Computed values

[r2SCAN] Ag2Zn (C2/m): ρλ figure of merit along the worst transport axis = 10.5 ×10⁻¹⁶ Ω m²